Simulation summary

SCAN+rVV10 predicts that InGa2P2As in Pmm2, #25 has a calculated largest gap near EF of 0.999 eV and a calculated E_LUMO − E_HOMO of 0.999 eV. HSE06+D3(BJ) gives Zr2Se3Te in C2/m, #12 a calculated largest gap near EF of 0.374 eV and a calculated E_LUMO − E_HOMO of 0.374 eV. HSE06 hybrid DFT predicts that a neutral Sr vacancy (site 2 of 2) in Sr2LaInTe4 in P2/m (32-atom cell) has a calculated largest gap near EF of 0.734 eV and a calculated E_LUMO − E_HOMO of 0.000 eV. HSE06 hybrid DFT gives O substituting for F (site 6 of 6) in a sheet of CuV2F12 (8.33% O) a calculated largest gap near EF of 2.285 eV, a calculated E_LUMO − E_HOMO of 2.285 eV, a net spin magnetic moment per cell of 2 μB and a largest atomic spin magnetic moment of 1.238 μB. HSE06 hybrid DFT predicts that CdZn3STe3 in Pm has a calculated largest gap near EF of 1.753 eV and a calculated E_LUMO − E_HOMO of 1.753 eV. HSE06 hybrid DFT gives a S-on-O substitution (2-fold site) in BaFe2B2O7 in R32, #155 (1 in 28) (remark: not the ground state) a calculated largest gap near EF of 2.970 eV, a calculated E_LUMO − E_HOMO of 2.970 eV, a net spin magnetic moment per cell of 40 μB and a largest atomic spin magnetic moment of 3.987 μB. HSE06 hybrid DFT gives Ga5AlAs3Sb3 in Pm, #6 a calculated largest gap near EF of 0.298 eV and a calculated E_LUMO − E_HOMO of 0.298 eV. DD-RSH-CAM+SOC gives a neutral Se interstitial in Ca4MgSe5 in R-3m (40-atom cell) a calculated largest gap near EF of 2.526 eV and a calculated E_LUMO − E_HOMO of 2.526 eV. HSE06 hybrid DFT predicts that As substituting for Se in YSeF in P-6m2 (12.5% As) has a calculated largest gap near EF of 1.612 eV and a calculated E_LUMO − E_HOMO of 0.000 eV. GW (G₀W₀@r²SCAN) predicts that neutral Nb on the Sc site in Sc2AlNbO7 in Cm, #8 (33-atom cell) has a calculated largest gap near EF of 3.864 eV and a calculated E_LUMO − E_HOMO of 2.068 eV. r2SCAN meta-GGA predicts that a S-on-Se substitution in Zn2OSe in I-42d, #122 (1 in 8) has a calculated largest gap near EF of 1.216 eV and a calculated E_LUMO − E_HOMO of 1.216 eV. HSE06 hybrid DFT gives a Se-on-N substitution (next to 1 C) in α-CoC4N6 (1 in 24) a calculated largest gap near EF of 2.301 eV, a calculated E_LUMO − E_HOMO of 2.301 eV, a net spin magnetic moment per cell of 5 μB and a largest atomic spin magnetic moment of 1.556 μB. r²SCAN0 predicts that a Pb-on-Ir substitution in Sr4IrO6 in R-3c, #167 (1 in 4) (remark: doubtful: the run may have ended in a false, metastable or unconverged electronic or spin state) has a calculated largest gap near EF of 2.050 eV, a calculated E_LUMO − E_HOMO of 0.000 eV and a largest atomic spin magnetic moment of 0.932 μB. r²SCAN+D3(BJ) predicts that InGa2P3 in P2, #3 has a calculated largest gap near EF of 1.654 eV and a calculated E_LUMO − E_HOMO of 1.654 eV. ωB97X predicts that neutral Sn on the Pb site (site 3 of 4) in Pb4Sn3S7 in Cm, #8 (42-atom cell) (remark: doubtful) has a calculated largest gap near EF of 3.885 eV and a calculated E_LUMO − E_HOMO of 3.885 eV. mTASK predicts that a neutral O interstitial in AcZnPO in R-3m, #166 (32-atom cell) has a calculated largest gap near EF of 1.648 eV and a calculated E_LUMO − E_HOMO of 1.648 eV.